Computed values

* MoNi2Zn (space group P4/mmm, tetragonal), (110)-oriented surface, 11.1-Å-thick slab: r2SCAN+rVV10 near-Fermi-level density of states (DOS, window half-width ≈ 0.2 eV) 0.685 states/eV per atom
* ScAg8 (space group I4/mmm, tetragonal): DFT-r2SCAN near-Fermi-level density of states (DOS, window half-width ≈ 0.2 eV) 0.433 states/eV per atom
* IrIn3 (space group Pnma, orthorhombic), (010)-oriented surface, 12.5-Å-thick slab: DFT-HSE06 near-Fermi-level density of states (DOS, window half-width ≈ 0.2 eV) 0.494 states/eV per atom
* AgAuCuSn, (010) surface slab, thickness ≈ 9 Å, indices referred to the ordered cell, Pd substituted for the outermost Ag: DFT-HSE06 (remark: doubtful) near-Fermi-level density of states (DOS, window half-width ≈ 0.2 eV) 0.292 states/eV per atom